Simulation summary

GGA-PBEsol run on face-centered cubic Rh finished: D(E) averaged from about 0.2 eV below to about 0.2 eV above EF = 1.392 states/eV per atom, avg. Fermi velocity vF = 5.823 10⁵ m/s
GGA-PBE run on WMoN2 (P-3m1) finished: D(E) averaged from about 0.2 eV below to about 0.2 eV above EF = 0.454 states/eV per atom, avg. Fermi velocity vF = 7.190 10⁵ m/s
vdW-DF-C09 run on Ba3Al2Pb2 (Immm) finished: D(E) averaged from about 0.2 eV below to about 0.2 eV above EF = 0.351 states/eV per atom, isotropic shear modulus μ (Hill approximation) = 18.91 GPa, aggregate Young's modulus Y (VRH) = 47.86 GPa, isotropic Poisson ratio (VRH) = 0.265, longitudinal sound speed in the polycrystalline material = 3.172 km/s, S-wave velocity of the polycrystalline material = 1.793 km/s
rev-vdW-DF2 run on Hf3CN2 (Immm) finished: D(E) averaged from about 0.2 eV below to about 0.2 eV above EF = 0.263 states/eV per atom